Task: estimate the r2SCAN+rVV10 and r2SCAN result for ordered Hg$_{0.5}$Zn$_{0.5}$Se (Cm).
Answer: largest longitudinal component of the piezoelectric stress tensor in any direction 0.33 C m⁻², maximum longitudinal piezoelectric strain constant 5.9 pC/N, highest piezoelectric d constant for shear deformation 11.1 pC/N, magnitude of d$_{h}$ 0.5 pC/N, highest longitudinal piezoelectric coefficient g 42.8 mV m/N and maximum k_t² 0.8 %

Task: estimate the r2SCAN and HSE06 result for Gd3NiAlS7 (P63).
Answer: largest longitudinal component of the piezoelectric stress tensor in any direction 0.91 C m⁻², maximum longitudinal piezoelectric strain constant 12.1 pC/N, highest piezoelectric d constant for shear deformation 12.9 pC/N, magnitude of d$_{h}$ 4.2 pC/N, highest longitudinal piezoelectric coefficient g 85.0 mV m/N and maximum k_t² 5.6 %

Task: estimate the r²SCAN result for ordered ZnSiAs$_{0.5}$P$_{1.5}$ (C2).
Answer: largest longitudinal component of the piezoelectric stress tensor in any direction 0.09 C m⁻², maximum longitudinal piezoelectric strain constant 0.6 pC/N, highest piezoelectric d constant for shear deformation 1.6 pC/N, magnitude of d$_{h}$ 0.3 pC/N, highest longitudinal piezoelectric coefficient g 5.8 mV m/N and maximum k_t² 0.0 %

Q: What does r²SCAN give for Ba$_{3}$La$_{4}$O$_{9}$ (R3)?
A: The largest longitudinal component of the piezoelectric stress tensor in any direction is 0.97 C m⁻², the maximum longitudinal piezoelectric strain constant is 8.0 pC/N, the highest piezoelectric d constant for shear deformation is 11.0 pC/N, the magnitude of d$_{h}$ is 3.5 pC/N, the highest longitudinal piezoelectric coefficient g is 25.0 mV m/N and the maximum k_t² is 1.9 %.

Q: What does r²SCAN give for Y2Si3O3N4 (P-421m)?
A: The largest longitudinal component of the piezoelectric stress tensor in any direction is 0.36 C m⁻², the maximum longitudinal piezoelectric strain constant is 2.0 pC/N, the highest piezoelectric d constant for shear deformation is 4.8 pC/N, the magnitude of d$_{h}$ is 0.0 pC/N, the highest longitudinal piezoelectric coefficient g is 17.2 mV m/N and the maximum k_t² is 0.4 %.

Task: estimate the r²SCAN result for Cu$_{3}$MgScSe$_{4}$ (P$\bar{4}$3m).
Answer: largest longitudinal component of the piezoelectric stress tensor in any direction 0.11 C m⁻², maximum longitudinal piezoelectric strain constant 2.3 pC/N, highest piezoelectric d constant for shear deformation 4.0 pC/N, magnitude of d$_{h}$ 0.0 pC/N, highest longitudinal piezoelectric coefficient g 27.9 mV m/N and maximum k_t² 0.2 %

Task: estimate the r2SCAN and HSE06 result for CaFeOS (P6$_{3}$mc).
Answer: largest longitudinal component of the piezoelectric stress tensor in any direction 0.57 C m⁻², maximum longitudinal piezoelectric strain constant 10.8 pC/N, highest piezoelectric d constant for shear deformation 18.2 pC/N, magnitude of d$_{h}$ 0.0 pC/N, highest longitudinal piezoelectric coefficient g 102 mV m/N and maximum k_t² 2.6 %

Q: What does r2SCAN+rVV10 and r2SCAN give for ZnInGaTe4 (I-4)?
A: The largest longitudinal component of the piezoelectric stress tensor in any direction is 0.12 C m⁻², the maximum longitudinal piezoelectric strain constant is 2.3 pC/N, the highest piezoelectric d constant for shear deformation is 4.6 pC/N, the magnitude of d$_{h}$ is 0.0 pC/N, the highest longitudinal piezoelectric coefficient g is 22.0 mV m/N and the maximum k_t² is 0.2 %.

Q: What does r²SCAN give for 6H-ZnSe?
A: The largest longitudinal component of the piezoelectric stress tensor in any direction is 0.02 C m⁻², the maximum longitudinal piezoelectric strain constant is 0.3 pC/N, the highest piezoelectric d constant for shear deformation is 0.6 pC/N, the magnitude of d$_{h}$ is 0.2 pC/N, the highest longitudinal piezoelectric coefficient g is 3.4 mV m/N and the maximum k_t² is 0.0 %.

Task: estimate the r²SCAN result for half-Heusler ScRhTe.
Answer: largest longitudinal component of the piezoelectric stress tensor in any direction 0.29 C m⁻², maximum longitudinal piezoelectric strain constant 2.7 pC/N, highest piezoelectric d constant for shear deformation 4.6 pC/N, magnitude of d$_{h}$ 0.0 pC/N, highest longitudinal piezoelectric coefficient g 14.8 mV m/N and maximum k_t² 0.2 %

Task: estimate the r2SCAN+rVV10 and r2SCAN result for Ca4Bi2Te (I-42d).
Answer: largest longitudinal component of the piezoelectric stress tensor in any direction 0.25 C m⁻², maximum longitudinal piezoelectric strain constant 6.0 pC/N, highest piezoelectric d constant for shear deformation 11.4 pC/N, magnitude of d$_{h}$ 0.0 pC/N, highest longitudinal piezoelectric coefficient g 36.7 mV m/N and maximum k_t² 0.6 %

Q: What does r2SCAN+U and HSE06 give for GaGeMoO$_{6}$ (P4$_{2}$nm)?
A: The largest longitudinal component of the piezoelectric stress tensor in any direction is 0.41 C m⁻², the maximum longitudinal piezoelectric strain constant is 1.2 pC/N, the highest piezoelectric d constant for shear deformation is 1.6 pC/N, the magnitude of d$_{h}$ is 0.1 pC/N, the highest longitudinal piezoelectric coefficient g is 7.5 mV m/N and the maximum k_t² is 0.2 %.